Calculated properties

Crystal  Symmetry  System  Theory  Result
Fe₂PtNi  P2/m  -  DFT-PBE  total magnetic moment per atom 1.60 μ_B/atom
TiSiO₄  C2  +1.5% uniaxial strain along [001]  r2SCAN+rVV10  volume per atom 16.7 Å³/atom